Simulation summary

- ordered Ba0.5Sr0.5TiO3 (P4/mmm): HSEsol calculated band gap 3.2 eV [lab value: Ba0.5Sr0.5TiO3 (alloy, Pm-3m): optical gap 3.96 eV (film)]
- Fe2Co3Ni3 (R-3m): EAM (force field) bulk modulus 152 GPa